DFT results

Ag$_{3}$PTe$_{4}$ (Pmn2$_{1}$) / HSE06 / magnetic moment per atom 0.0 μB per atom
Sr$_{2}$Ti$_{3}$O$_{8}$ (C2/m) / r²SCAN / static relative permittivity ε$_{r}$ screening a point charge 53.5
HfPdGa2 (Pnma), (103) surface / r²SCAN / surface formation energy 1.7 J m⁻²
U$_{4}$Ir$_{7}$Ge$_{6}$ (Im$\bar{3}$m) / r²SCAN / atomic volume 18 Å³ per atom